Computed values

r2SCAN+rVV10 run on one HF molecule on free-standing graphene with a ten-atom hole (two fused rings) whose 8 rim atoms each carry one H, at the transition state for passing through finished: distance of its centre of mass from the sheet's mid-plane = 0.71 Å, lateral distance of its centre of mass from the defect's centre = 0.24 Å, angle between the line from the molecule's F to its H and the normal that points away from the sheet = 94 degrees, Bader charge of the molecule = -0.03 e, shortest distance from the molecule's H to the sheet's H = 1.72 Å, shortest distance from the molecule's F to the sheet's H = 2.33 Å
HSE06+D3(BJ)//r2SCAN+rVV10 run on a 2-atom Ta cluster on Si(111), with one CH3 on each top Si atom, lowest form found, unreacted with the surface (remark: the same calculation in r2SCAN+rVV10 missed its lab check; rests on an intact structure that is metastable against reacting with the surface; a lower structure may have been missed) finished: binding energy per atom against free atoms (positive if bound) = 2.37 eV
r2SCAN run on tetragonal (P42/nmc) ZrO2 with Ba on 3.12% of the cation sites and compensating vacancies on 1.56% of the O sites, clamped to the polar phase's (111) plane at -1% biaxial strain, in its own lowest orientation, one quasi-random Zr31BaO63 cell (remark: not checked against measurements; the tetragonal cell is distorted, and is tetragonal only on average) finished: mean optical permittivity = 4.99
transition-state theory on optB88-vdW//r2SCAN+rVV10 run on amorphous Al2O3 film surface with an areal OH density of 7.2/nm², reaction O-H* + Hf(NMe2)4 → O-Hf(NMe2)3* + HNMe2 (Hf(NMe2)4 = tetrakis(dimethylamido)hafnium) at a full inhibitor layer of butylphosphonic acid (bound by BuPO3H2 + OH* → PC4H10O3* + H2O; 5.4 per nm²), less one molecule per cell,, 1.11 nm² supercell, gas pressure 10 Pa (remark: not checked against measurements; from a constrained structure, not a true saddle; one patch of a glass that a learned potential made; the final products' energy is unknown; the reference layer relaxed to a lower form; the slab has a lower form; with estimated vibrations) finished: log10 of the net rate per site in s⁻¹, ignoring competing reactions (150 °C) = -65.6, log10 of the net rate per site in s⁻¹, ignoring competing reactions (250 °C) = -54.1, log10 of the net rate per site in s⁻¹, ignoring competing reactions (350 °C) = -46.3
r2SCAN + Kubo-Greenwood on PBEsol geometries run on hafnium disilicide (#63), randomly placed Si atoms on Hf sites, concentration 18% on the hafnium sublattice, 5.9 per 100 sites overall, frozen ions, orientationally averaged (remark: not checked against measurements; many defects may have changed form on relaxing) finished: residual resistivity = 143 μΩ cm, residual resistivity per defect concentration = 24 μΩ cm per % of sites
rev-vdW-DF2 run on atomic Cl adsorbed on Co/Si-terminated CoSi(100) precovered with 20.5 Co per nm², supercell area of 1.17 nm² finished: shortest bond from adsorbate Cl to surface Co = 2.22 Å
r2SCAN run on rhombohedral yttrium oxide fluoride (#166), Mo at an interstitial site (remark: the spin is unsure; a lower state may be missing; this charge state isn't settled) finished: local moment on the Mo atom (charge +5, in its PAW sphere) = 0.78 μB, local moment on the Mo atom (charge +4, in its PAW sphere) = 1.48 μB, local moment on the Mo atom (charge +3, in its PAW sphere) = 0.77 μB, local moment on the Mo atom (charge +1, in its PAW sphere) = 0.86 μB
r2SCAN+rVV10 run on pristine W(110), reaction MoOF4 → MoF4* + O* at a full inhibitor layer of acetylacetone (enol) (bound by Hacac → C5H7O2* + ½ H2; 2.7 per nm²), surface cell area 1.48 nm² (remark: not checked against measurements; from a constrained structure, not a true saddle; the adsorbed precursor is ionized, so this holds only at about one per cell) finished: activation barrier (from the adsorbed state) = 1.34 eV